Computed values

Ir in Fm$\bar{3}$m, free-standing 1.09 nm thick (110) film, slab of 8 atomic layers, ordered N adlayer (9.5 atoms/nm²) on the top surface, 300 K, transport along [1$\bar{1}$0]; r²SCAN (remark: not checked against measurements; the adsorbed layer is unstable against desorbing as molecules); ballistic conductance per width (Fermi level shifted by -0.2 eV) 20.1 G₀/nm; ballistic conductance per width (Fermi level shifted by -0.1 eV) 19.8 G₀/nm; ballistic conductance per width (Fermi level shifted by +0.1 eV) 19.9 G₀/nm; ballistic conductance per width (Fermi level shifted by +0.2 eV) 19.2 G₀/nm
CoSi2 in Fm-3m, free-standing 0.61 nm thick (111) film, 6 atomic layers, both faces Si-terminated and cut 0.77 Å above the next Co layer, with 8.2 O atoms/nm² adsorbed in an ordered layer on the top face, 300 K, current along [10-1]; PBEsol on rescaled r2SCAN geometries (remark: not checked against measurements); ballistic conductance per width (Fermi level shifted by -0.2 eV) 4.55 G₀/nm; ballistic conductance per width (Fermi level shifted by -0.1 eV) 6.12 G₀/nm; ballistic conductance per width (Fermi level shifted by +0.1 eV) 5.32 G₀/nm; ballistic conductance per width (Fermi level shifted by +0.2 eV) 4.71 G₀/nm